Simulation summary

When MgPo in F-43m is calculated with DFT-PBEsol, the E_f is -0.6 eV per atom.
We ran PET-OMAD-S (machine-learned potential) on Ag2GeS2Se2Sr in P1, triclinic (P1 order with 50% unlike pairs) and found that its E_f is -0.7 eV per atom.
When CaO6SeTi in P312, trigonal is calculated with DFT-PBEsol, the E_f is -2.2 eV per atom.
We ran vdW-DF-cx on CuAsO4 in C2/m (remark: doubtful: it relaxed to a cell whose proportions differ from the given one's by over 8%) and found that its E_f is -0.8 eV per atom.
We ran DFT (r2SCAN) on AlCuRu2 in P4/mmm, tetragonal and found that its E_f is -0.2 eV per atom.
When Sc4RhNi2Ga in R-3m is calculated with DFT-PBEsol, the E_f is -0.6 eV per atom.
When Pt2S3Se3Sn in Cm, monoclinic is calculated with rev-vdW-DF2, the E_f is -0.4 eV per atom.
When HfScZr6 in P-6m2, hexagonal is calculated with BEEF-vdW, the E_f is 0.0 eV per atom.
We ran HSE06+D3(BJ) on Ga2NP in Pmma, orthorhombic (remark: doubtful: it includes the strain energy of another functional's geometry) and found that its E_f is -0.1 eV per atom.
When MoTe6V2 in C2/m, monoclinic is calculated with DFT (LDA) (remark: doubtful: it includes the strain energy of another functional's geometry), the E_f is -0.3 eV per atom.
When Hg3Se5Sn3Te in P4mm, tetragonal is calculated with DFT-PBEsol, the E_f is -0.3 eV per atom.
We ran r2SCAN+rVV10 on Co3Ni3Ru2Ta2Ti2 in Cm, monoclinic (remark: doubtful: it includes the strain energy of another functional's geometry) and found that its E_f is -0.2 eV per atom.
We ran DFT (LDA) on AlB2N3 in P-3m1, trigonal and found that its E_f is -0.7 eV per atom.
When Ca5O4Se in C2/m, monoclinic is calculated with DFT-PBEsol, the E_f is -2.7 eV per atom.
We ran rev-vdW-DF2 on BiGeS in C2/m, monoclinic and found that its E_f is -0.2 eV per atom.
When Cu3GePd4 in I4/mmm, tetragonal is calculated with DFT-PBEsol, the E_f is -0.3 eV per atom.
We ran DFT (r2SCAN) on dilithium peroxide in Fm-3m, cubic and found that its E_f is -1.0 eV per atom. Experiment gives Li2O2 (P63/mmc) a formation enthalpy of -151.9 kcal/mol, or -1.647 eV/atom (298 K).
When Fr5BrClI3 in P1 (P1 order with 40% unlike pairs) is calculated with PET-MAD-S 1.6 (machine-learned potential), the E_f is -1.9 eV per atom.
When NbCu7 in Fm-3m is calculated with PET-OMat-S (machine-learned potential), the E_f is 0.2 eV per atom.
We ran MS1 on As2SSc3 in P-3m1, trigonal and found that its E_f is -1.6 eV per atom.
We ran hybrid DFT (HSE06) on BiCsS2 in R3m, rhombohedral and found that its E_f is -0.8 eV per atom.
We ran rMS-RPBEl on FeNi4Y in F-43m, cubic and found that its E_f is -0.2 eV per atom.
When Co3Sb4Sr2 in P-4m2, tetragonal is calculated with DFT (r2SCAN), the E_f is -0.4 eV per atom.
When Cd3Hg2Se5 in R3m, rhombohedral is calculated with DFT (r2SCAN), the E_f is -0.5 eV per atom.